Nb$_{3}$Mo$_{7}$ (C2/m, #12), hydrogen interstitial defect ($\mathrm{H_{i}}$) by r2SCAN -> binding energy of one added H atom -0.11 eV, volume that one added H atom takes up 3.1 Å³, change of the cell's net moment with one H atom added 0.00 μB
Pb$_{15}$InTe$_{16}$ (Im-3m, #229), hydrogen interstitial defect ($\mathrm{H_{i}}$) by revTPSS -> binding energy of one added H atom -0.61 eV, volume that one added H atom takes up 17.2 Å³, change of the cell's net moment with one H atom added 0.00 μB
Fe$_{3}$CoRh$_{4}$ (P4/mmm, #123), hydrogen interstitial defect ($\mathrm{H_{i}}$) by r2SCAN -> binding energy of one added H atom -0.47 eV, volume that one added H atom takes up 1.9 Å³, change of the cell's net moment with one H atom added -0.49 μB, net moment lost on adding one H atom 0.49 μB
HfZr2TaC2N2 (Cmmm), interstitial H by r2SCAN (remark: in a cell of 16 atoms) -> binding energy of one added H atom -1.68 eV, volume that one added H atom takes up 3.0 Å³
Co$_{3}$NiRh$_{4}$Ga$_{8}$ (Pm-3m, #221), hydrogen interstitial defect ($\mathrm{H_{i}}$) by r2SCAN -> binding energy of one added H atom -0.97 eV, volume that one added H atom takes up 4.5 Å³, change of the cell's net moment with one H atom added 0.15 μB
Cr$_{3}$Si$_{5}$B (C2, #5), hydrogen interstitial defect ($\mathrm{H_{i}}$) by r2SCAN -> binding energy of one added H atom -0.77 eV, volume that one added H atom takes up 2.5 Å³, change of the cell's net moment with one H atom added -1.01 μB
Ti$_{5}$Nb$_{3}$B$_{8}$C$_{4}$ (R-3m, #166), hydrogen interstitial defect ($\mathrm{H_{i}}$) by r2SCAN (remark: in a cell of 60 atoms) -> binding energy of one added H atom -1.34 eV, volume that one added H atom takes up 2.8 Å³
Au$_{4}$In$_{7}$Bi (P-43m, #215), hydrogen interstitial defect ($\mathrm{H_{i}}$) by r2SCAN -> binding energy of one added H atom -0.96 eV, volume that one added H atom takes up 11.4 Å³, change of the cell's net moment with one H atom added 0.00 μB
W$_{3}$Mo (Fm-3m, #225), hydrogen interstitial defect ($\mathrm{H_{i}}$) by r2SCAN -> binding energy of one added H atom -0.83 eV, volume that one added H atom takes up 2.9 Å³, change of the cell's net moment with one H atom added 0.00 μB
Lu$_{4}$BiSb$_{3}$ (Pm-3m, #221), hydrogen interstitial defect ($\mathrm{H_{i}}$) by r²SCAN+rVV10 -> binding energy of one added H atom -0.96 eV, volume that one added H atom takes up -1.2 Å³, change of the cell's net moment with one H atom added 0.00 μB
Sc$_{11}$V$_{8}$C$_{19}$ (R3m, #160), hydrogen interstitial defect ($\mathrm{H_{i}}$) by r2SCAN -> binding energy of one added H atom 1.46 eV, volume that one added H atom takes up 0.7 Å³, change of the cell's net moment with one H atom added -0.46 μB
Ra$_{2}$InTaO$_{6}$ (Fm-3m, #225), hydrogen interstitial defect ($\mathrm{H_{i}}$) by r2SCAN -> binding energy of one added H atom -2.86 eV, volume that one added H atom takes up 14.3 Å³, change of the cell's net moment with one H atom added 1 μB
Ti$_{3}$N$_{4}$ (C2/m, #12), hydrogen interstitial defect ($\mathrm{H_{i}}$) by r2SCAN (remark: may include the filling of a band) -> binding energy of one added H atom 0.31 eV
CaY$_{3}$Al$_{8}$ (R3m, #160), hydrogen interstitial defect ($\mathrm{H_{i}}$) by r2SCAN -> binding energy of one added H atom -0.07 eV, volume that one added H atom takes up 2.5 Å³, change of the cell's net moment with one H atom added 0.00 μB
HfRuIrIn (F-43m, #216), hydrogen interstitial defect ($\mathrm{H_{i}}$) by PBEsol -> binding energy of one added H atom -0.58 eV, volume that one added H atom takes up 3.8 Å³, change of the cell's net moment with one H atom added 0.00 μB
marcasite-type NiSb$_{2}$, hydrogen interstitial defect ($\mathrm{H_{i}}$) by r2SCAN -> binding energy of one added H atom -0.74 eV, volume that one added H atom takes up 5.1 Å³, change of the cell's net moment with one H atom added 0.00 μB